We ran HSE06 on r2SCAN geometries on a Zn atom (bonded to 4 O; 3.20 Å from the defect) at an O vacancy holding one H (charge -1; as H on metal; the missing O was bonded to 4 Zn; nearest metals Zn at 1.7 Å, Zn at 1.8 Å, Zn at 2.3 Å, Zn at 3.2 Å and Zn at 3.4 Å) in a-InZnO (In:Zn = 1:2) (remark: such values missed their lab check; a learned potential made the glass; it may ionize in a larger cell; metals trap two of the electrons, and in HSE06 such forms are almost never as stable as charge +1; includes a lasting rearrangement of the glass) and found that its C_Q(⁶⁷Zn) is -16.6 MHz. We ran RPBE on r2SCAN geometries on Ga_i migration in Nb4N3 (space group No. 139) (remark: not checked against measurements) and found that its activation energy for migration within the (001) plane is 3.41 eV, its upper-bound activation energy for migration in three dimensions is 4.54 eV and its transition-state solution energy of Ga, highest saddle, vs. elemental bulk Ga is 7.21 eV. When layered hexagonal ZnO, held flat, with Sc substituted on 8.33% of cation sites and 4.17% of cation sites left vacant for charge compensation (stress-free, one quasi-random Zn42Sc4O48 cell) is calculated with HSE06 on r2SCAN+rVV10 geometries (remark: not checked against measurements), the relative energy with respect to the wurtzite phase is 71.5 meV per formula unit. We ran ωB97M-V//r2SCAN+rVV10 on the etch step *InBr + Br2(g) → *InBr-Br + Br (on 1 As), where Br is shared with In (Br2 splitting its Br-Br bond; once the site has reacted with 1 Br2) on bare InAs(110) surface (1.57 nm² cell) (remark: not checked against measurements; other bonds change too; the product isn't quite the equation's) and found that its reaction energy referenced to the separated reactants is -2.23 eV. We ran r2SCAN ΔSCF on substitutional Pd on the Mg site (Pd_Mg) in rock-salt magnesia (charge +2, atom: O with 1 Pd at 2.03 Å and 5 Mg at 2.14 to 2.25 Å, 2.0 Å from the defect) (remark: such values missed their lab check; less sure, as charge may have moved towards the hole) and found that its O 1s core-level shift relative to the perfect crystal is 1.44 eV and its final-state contribution to the O 1s core-level shift relative to the perfect crystal is -0.79 eV. When a-SiO2 of ordinary density, built by bond switching, containing one interstitial Rh atom (charge 0, mean over cells) is calculated with r²SCAN (remark: not checked against measurements; the glass is a bond-switching model), the activation barrier for moving 10 Å from the ground-state site is 1.22 eV. When an O atom (bonded to 1 H at 1.00 Å, 1 Zn at 2.00 Å and 2 In at 2.12 to 2.49 Å; bonded to the added H; 6.6 Å into the amorphous In3GaZn2O8 from the other interface) at W on In's site with added H (charge +3; spin moment 1 μB; 7.0 Å into the amorphous In3GaZn2O8 from the interface) in a stack of bilayer of a-Al2O3 on top of a-In3GaZn2O8 is calculated with HSE06 ΔSCF (remark: atoms' shifts narrowly missed their lab check; one small model of the interface; the mean of any spin-split line; includes a wider rearrangement of the stack), the O 1s XPS peak shift toward higher binding energy from the average position inside the amorphous In3GaZn2O8 before the defect is introduced is 2.27 eV. We ran RPBE on the F interstitial at the coincidence-lattice interface between C54 TiSi2(001) and N-terminated TiN(111) (one solute atom per 1.38 nm², matched at 7:19 surface cells, rotated by 4.2°, TiN strained by -3.1% and -3.6%, with a the shortest axis and c the longest) (remark: not checked against measurements; an idealized interface, with no sites tried inside the TiN) and found that its lowest segregation energy relative to an interstitial site in bulk TiSi2 (negative = favored) is -2.69 eV. We ran LAK on r2SCAN geometries on an O atom (bonded to 3 In; 3.15 Å from the defect) at an O vacancy (charge 0; the missing O was bonded to 2 In and 1 Zn; nearest metals In at 1.8 Å, Zn at 2.0 Å, In at 2.1 Å, In at 3.5 Å and Ga at 3.5 Å) in a-In–Ga–Zn–O with cation ratio In:Ga:Zn = 4:2:3 (remark: such values missed their lab check; a learned potential made the glass; the sign means little, as η is near 1) and found that its C_Q(¹⁷O) is 3.13 MHz. When an O atom (in C3NiO3; bonded to C; one of 3 alike) of the adsorbed product of the step Ni(CO)4 → Ni(CO)3* + CO on HfO2(-111) (monoclinic, hydroxylated, 2.3 terminal OH nm⁻² + 2.3 bridging OH nm⁻²) (coverage 0.76 per nm²) is calculated with HSE06 ΔSCF on r2SCAN+rVV10 geometries (remark: not checked against measurements; the product may have lower forms; less sure, as electrons probably drifted into a level that the hole pulls down), the chemical shift ΔEb of the oxygen 1s binding energy relative to oxygen bonded to carbon in Ni(CO)4 vapour is -1.52 eV. We ran HSE06 on an O vacancy holding one H in amorphous Sn-Zn oxide (Sn:Zn = 2:1) (Fermi level at the conduction band minimum, against ½O2 and ½H2) (remark: a learned potential made the glass; not checked against measurements; some of its traps are shallow in r2SCAN, and may ionise in a larger cell; at some sites another trap is over 1 eV lower) and found that its standard deviation of the formation energy over sites, charge state -1 is 0.71 eV. We ran r2SCAN+rVV10 on rev-vdW-DF2 geometries on an ordered monolayer of the phosphonic acid C11H26NO3P (R-PO(OH)2 → RPO3H* + ½ H2, R = 11-aminoundecyl) on W(110) (clean surface) (3.54 molecules per nm², 1 per cell) (remark: this kind of calculation missed its lab check; such changes were mostly too negative) and found that its overlayer-induced change in work function ΔW is -2.80 eV.